DFT results

| Crystal | Symmetry | Case | Functional | Remark | Ionization energy [eV] |
|---|---|---|---|---|---|
| GeSiO$_4$(100) surface | #65 | 15.3 Å thick film | WC | - | 7.93 |
| Na$_2$CdSnS$_4$(001) surface | #121 | 9.9 Å thick film | PBE+D3(BJ) | - | 6.12 |
| SnGeN$_2$(010) surface | #46 | 11.7 Å thick film | GGA-PBE | - | 4.44 |
| MgZnO$_2$(11$\bar{2}$0) surface | #156 | 6.5 Å thick film | GGA-PBEsol | - | 5.81 |
| WSSe | #160 | freestanding sheet, 2L | PBE+D3(BJ) | doubtful | 4.26 |
| HgZn$_3$S$_4$(010) surface | #8 | 7.9 Å thick film | PBEsol+D3(BJ) | - | 5.94 |
| BiSbSe$_3$ | #160 | freestanding sheet, 2L | PBEsol+D3(BJ) | - | 5.23 |
| ScNbSi$_2$(010) surface | #31 | 13.9 Å thick film | vdW-DF | - | 1.95 |